DFT results

[DFT (r2SCAN)] hexagonal Mg3Pt3Ga2 (P6_3/mcm): resistivity times mean free path along worst axis = 18.5 ×10⁻¹⁶ Ω m²
[DFT (r2SCAN)] Ba3In2 (C2/c): resistivity times mean free path along worst axis = 72.1 ×10⁻¹⁶ Ω m²